Calculated properties

Compound  Symmetry  System  Method  Remark  Result
PbAl2S4  I422  -  HISS  -  Debye characteristic temperature from elastic data 288.5 K
NSe2O  P-1  -  HSE06+D3(BJ)  -  volume per atom 19.0 Å^3/atom
BeCdHgZnS4  Pm  -  PET-MAD-S 1.6 (machine-learned potential)  -  lowest zone-center optical phonon frequency (negative if imaginary) 32.86 cm-1
CoNiSn4  R-3m  -  DFT (PBEsol)  -  density of states N(E) averaged over approximately EF ± 0.2 eV 0.402 states/eV per atom; G_VRH 44.81 GPa; polycrystalline Young's modulus (Hill) 117.2 GPa; elastic stiffness constant C11 158.2 GPa; elastic stiffness constant C12 71.71 GPa; elastic stiffness constant C13 75.06 GPa
titanium(III) nitride (TiN)  Pm-3m  -  DFT-LDA  -  density of states N(E) averaged over approximately EF ± 0.2 eV 0.772 states/eV per atom
LuLiSSe  R-3m  -  PET-OMAD-S (machine-learned potential)  -  volume per atom 20.8 Å^3/atom
GaAlNP  Pmc21  -  BLYP+D3(BJ)  -  electron effective mass 0.28 m₀
InAsS4  I-4  -  DFT (PBEsol)  -  G_VRH 10.51 GPa; polycrystalline Young's modulus (Hill) 26.40 GPa; elastic stiffness constant C11 30.00 GPa; elastic stiffness constant C12 4.46 GPa; elastic stiffness constant C13 17.86 GPa
NaGeP  R3m  -  DFT (PBEsol)  -  theoretical band gap Eg 0.59 eV
Al4N3P  P-43m  (001) biaxial strain, ε = +0.75%  HSE06 hybrid DFT  -  theoretical smallest direct gap 0.688 eV
Na3TeO4Cl  P-43m  -  MVS  -  theoretical band gap Eg 4.06 eV
V2AlZn5  C222  -  PET-OMat-S (machine-learned potential)  without LO-TO splitting  highest Γ-point phonon frequency 281 cm-1
FePd2Cu  P4/mmm  +1.5% axial strain in the [001] direction  HSE06 hybrid DFT  doubtful: the cells may be in different spin or electronic states, so their differences needn't come from the stated change; without LO-TO splitting  highest Γ-point phonon frequency 231 cm-1
AgAl2AsSe2  I-4m2  -  PET-OMat-S (machine-learned potential)  without LO-TO splitting  highest Γ-point phonon frequency 381 cm-1
CsCaBrCl2  P4/mbm  -  HSE06 hybrid DFT  -  theoretical band gap Eg 6.35 eV
BaSrCa2Sb2  I4mm  -  DFT (PBEsol)  -  largest normal-mode wavenumber at the simulation cell's Brillouin-zone center 223.7 cm-1; energy of mixing ΔE_mix (reference states: SrCaSb and BaCaSb, both in space group I4/mmm) 4.439 meV atom⁻¹
Sr2YAgS4  P2/m  -  r2SCAN meta-GGA  -  mean distance between the sulfur site and the 6 closest atoms 2.902 Å
In2Al3P5  I-4m2  at 2 GPa  GFN1-xTB (tight binding)  -  lowest zone-center optical phonon frequency (negative if imaginary) 46.34 cm-1
CuNiGaAl  P4mm  in the unit cell of PdNiGaAl  DFT-LDA  -  density of states N(E) averaged over approximately EF ± 0.2 eV 0.240 states/eV per atom; average electron speed at the Fermi level 8.554 10⁵ m/s
anatase (titanium(IV) oxide)  -  +4.5% [001]/[100] shear strain  r2SCAN meta-GGA  -  strain energy per atom 3.657 meV atom⁻¹; shear stress component 2.292 GPa
CaHOF  R3m  -  r2SCAN meta-GGA  -  unit-cell parameter a 3.576 Å; lattice parameter c 14.83 Å; volumetric mass density 2.308 g/cm3; average nearest-neighbor distance 1.524 Å; average nearest-neighbor distance around Ca (CN = 6) 2.322 Å
Ba4ClF7  Pm  -  r2SCAN meta-GGA  -  electron effective mass 0.52 m₀
AgNO3  R-3c  -  HSE06 hybrid DFT  -  theoretical smallest direct gap 3.126 eV
InScSeTe2  R-3m  -  r2SCAN+rVV10  -  lowest zone-center optical phonon frequency (negative if imaginary) -27.34 cm-1